A (100) slab of Ag<sub>2</sub>HgSI<sub>2</sub> (Cmc2<sub>1</sub>, #36) (6.8 Å thick) was studied in LDA, where its computed VBM–CBM gap equals 1.8 eV.
Within HSE06, the Y<sub>Ca</sub> (q = 0) defect in CaY<sub>2</sub>SnN (P4/mmm, #123) (periodic cell with 30 atoms) is found to have a DOS near E<sub>F</sub> (about ±0.4 eV) of 0.390 states/eV per atom.